DFT results

compound & system & theory & remark & Zn 2p3/2 XPS binding energy referred to the vacuum level of the surface before adsorption and calibrated to a single measured peak [eV] \\
\hline
clean surface of InGaZnO₄ in the amorphous phase & Zn atom (in CH3Zn; bonded to C, and to 2 O of the surface) of reacted ZnMe2 (split into CH3Zn (on O) and CH3 (on In)), coverage 0.86 per nm² & HSE06 ΔSCF on r²SCAN+rVV10 geometries & its lab check passed, but had no case like this; one small patch, and a learned potential made the glass; its calibration, in a metal, may not carry over; other products may be lower & 1027.38 \\